crystal & space group & system & theory & result \\
\hline
Rb3SbSe3 & #198 & - & DFT-r2SCAN & heat of formation -1.13 eV atom⁻¹ \\
ScNi2 & Fd-3m & (211) surface, no spin & DFT-r2SCAN & surface energy σ 2.10 J/m2 \\
calcium pyrotantalate & #63 & - & DFT-r2SCAN & magnetic moment 0.00 μ_B/atom \\
AsInTe3 & #11 & - & r2SCAN+rVV10 & magnetic moment 0.00 μ_B/atom \\
KO4ScSi & #159 & - & DD-RSH-CAM & calculated difference between the lowest direct and fundamental band gaps (E_dir − Eg) in DD-RSH-CAM 0.00 eV \\
C3Hf4O & #65 & - & DFT-r2SCAN & heat of formation -1.54 eV atom⁻¹ \\
AlCa2Zn7 & #115 & - & DFT-PBEsol & magnetic moment 0.00 μ_B/atom \\
As2Ge3Te6(0001) surface & #166 & - & r2SCAN+rVV10 & ionization potential 4.61 eV \\
ISb2Te & #166 & - & r2SCAN+rVV10 & heat of formation -0.18 eV atom⁻¹ \\
Li2VF5 & C2/c & - & DFT-HSE06 & HSE06-calculated average altermagnetic (AM) splitting of opposite-spin bands 0.011 eV \\
LaPd3S4 & Pm-3n & - & linear response in LDA & largest Stoner product 0.35 \\
CoSnZr(30-32) surface & #189 & - & DFT-r2SCAN & work function Φ 4.11 eV \\